Computed values

## La2ScAl2 (P4/mbm, #127)
r²SCAN results
spectral extent of optical hyperbolicity: 0.00 eV
mean imaginary dielectric constant ε₂ due to interband transitions at wavelengths of 800 to 2500 nm: 41